Task: estimate the r2SCAN with half a core hole result for an O atom (neighbours Ga at 1.86 Å (which has 4 O), Ga at 1.90 Å (4 O), Ga at 1.90 Å (4 O)) in a-GaZnO (Ga:Zn = 1:1) (defect-free, quenched sample 3, 1 eV broadening, energy scale calibrated to ZnO's measured peak) (remark: not checked against measurements; a learned potential made the glass).
Answer: maximum cross-section σ_max of the 1st of 2 O K-edge absorption peaks 1.00 Mb and cross section at the 2nd of 2 maxima in the O K-edge NEXAFS 1.50 Mb

Task: estimate the r2SCAN with half a core hole result for an O atom (neighbours In at 2.10 Å (which has 5 O), In at 2.12 Å (5 O), In at 2.30 Å (6 O), In at 2.31 Å (5 O); 2.43 Å from the defect) at an O vacancy (charge 0; the missing O was bonded to 4 In; nearest metals In at 1.9 Å, In at 2.3 Å, In at 2.5 Å, In at 2.7 Å and Zn at 3.1 Å) in amorphous In-Zn oxide (In:Zn = 5:1) (1 eV broadening, energy scale calibrated to ZnO's measured peak) (remark: not checked against measurements; a learned potential made the glass; it may ionize in a larger cell).
Answer: maximum cross-section σ_max of the 1st of 3 O K-edge absorption peaks 1.05 Mb, cross section at the 2nd of 3 maxima in the O K-edge NEXAFS 0.90 Mb and O K-edge XANES peak cross-section (peak 3 of 3) 0.78 Mb

Q: What does r2SCAN with half a core hole give for an O atom (neighbours In at 2.11 Å (which has 5 O), In at 2.17 Å (6 O), In at 2.17 Å (6 O), In at 2.22 Å (6 O)) in a-In–Ga–Zn–O with cation ratio In:Ga:Zn = 2:1:3 (defect-free, quenched sample 7, 1 eV broadening, energy scale calibrated to ZnO's measured peak) (remark: not checked against measurements; a learned potential made the glass)?
A: The maximum cross-section σ_max of the 1st of 2 O K-edge absorption peaks is 0.99 Mb and the cross section at the 2nd of 2 maxima in the O K-edge NEXAFS is 1.33 Mb.

Task: estimate the LAK with a full core hole on r2SCAN geometries result for an O atom (neighbours Zn at 1.95 Å (which has 4 O), Zn at 1.97 Å (4 O), Zn at 1.97 Å (4 O), Zn at 2.00 Å (4 O)) in amorphous Ga-Zn oxide (Ga:Zn = 1:5) (defect-free, quenched sample 2, 1 eV broadening, energy scale calibrated to ZnO's measured peak) (remark: not checked against measurements; a learned potential made the glass).
Answer: peak photoabsorption cross section in the single-peaked O K-edge spectrum 1.30 Mb

Task: estimate the r2SCAN with a full core hole result for an O atom (neighbours Ga at 1.85 Å (which has 4 O), Ga at 1.99 Å (5 O), In at 2.23 Å (6 O), In at 2.47 Å (5 O); 3.33 Å from the defect) at an O vacancy (charge +2; the missing O was bonded to 2 Ga and 1 Zn; nearest metals Zn at 2.3 Å, Ga at 2.5 Å, Ga at 2.7 Å, In at 3.3 Å and Ga at 3.8 Å) in low-density amorphous InGaZnO4 (5.24 g/cm³) (1 eV broadening, energy scale calibrated to ZnO's measured peak) (remark: not checked against measurements; a learned potential made the glass; includes a lasting rearrangement of the glass).
Answer: maximum cross-section σ_max of the 1st of 4 O K-edge absorption peaks 0.96 Mb, cross section at the 2nd of 4 maxima in the O K-edge NEXAFS 0.86 Mb, O K-edge XANES peak cross-section (peak 3 of 4) 0.70 Mb and maximum cross-section of the 4th of 4 peaks in the O K-edge absorption spectrum 0.72 Mb

Task: estimate the LAK with a full core hole on r2SCAN geometries result for an O atom (neighbours Ga at 1.82 Å (which has 4 O), Zn at 1.91 Å (4 O), Ga at 1.92 Å (5 O)) in a-GaZnO (Ga:Zn = 5:1) (defect-free, quenched sample 4, 1 eV broadening, energy scale calibrated to ZnO's measured peak) (remark: not checked against measurements; a learned potential made the glass).
Answer: maximum cross-section σ_max of the 1st of 4 O K-edge absorption peaks 1.09 Mb, cross section at the 2nd of 4 maxima in the O K-edge NEXAFS 0.81 Mb, O K-edge XANES peak cross-section (peak 3 of 4) 0.63 Mb and maximum cross-section of the 4th of 4 peaks in the O K-edge absorption spectrum 0.42 Mb

Task: estimate the LAK with a full core hole on r2SCAN geometries result for an O atom (neighbours Ga at 1.79 Å (which has 4 O), Ga at 1.86 Å (4 O), Ga at 2.02 Å (5 O)) in a-In–Ga–Zn–O with cation ratio In:Ga:Zn = 1:3:2 (defect-free, quenched sample 6, 1 eV broadening, energy scale calibrated to ZnO's measured peak) (remark: not checked against measurements; a learned potential made the glass).
Answer: maximum cross-section σ_max of the 1st of 3 O K-edge absorption peaks 1.42 Mb, cross section at the 2nd of 3 maxima in the O K-edge NEXAFS 0.65 Mb and O K-edge XANES peak cross-section (peak 3 of 3) 0.69 Mb

Task: estimate the LAK with a full core hole on r2SCAN geometries result for an O atom (neighbours Ga at 1.83 Å (which has 4 O), Ga at 1.94 Å (5 O), Ga at 2.09 Å (5 O); 1.63 Å from the defect) at an O vacancy (charge +2; the missing O was bonded to 3 Ga; nearest metals Ga at 1.9 Å, Ga at 1.9 Å, Ga at 2.0 Å, Ga at 3.1 Å and Ga at 3.2 Å) in Ga2O3 with an amorphous structure (1 eV broadening, energy scale calibrated to ZnO's measured peak) (remark: not checked against measurements; a learned potential made the glass).
Answer: maximum cross-section σ_max of the 1st of 3 O K-edge absorption peaks 1.57 Mb, cross section at the 2nd of 3 maxima in the O K-edge NEXAFS 0.73 Mb and O K-edge XANES peak cross-section (peak 3 of 3) 0.41 Mb

Task: estimate the r2SCAN with half a core hole result for an O atom (neighbours Zn at 1.97 Å (which has 4 O), In at 2.20 Å (5 O), In at 2.27 Å (7 O), In at 2.37 Å (6 O); 2.76 Å from the defect) at an O vacancy (charge +2; the missing O was bonded to 3 In; nearest metals In at 2.1 Å, In at 2.6 Å, In at 3.4 Å, In at 3.5 Å and In at 3.5 Å) in a-InZnO (In:Zn = 2:1) (1 eV broadening, energy scale calibrated to ZnO's measured peak) (remark: not checked against measurements; a learned potential made the glass).
Answer: maximum cross-section σ_max of the 1st of 3 O K-edge absorption peaks 1.35 Mb, cross section at the 2nd of 3 maxima in the O K-edge NEXAFS 0.90 Mb and O K-edge XANES peak cross-section (peak 3 of 3) 0.41 Mb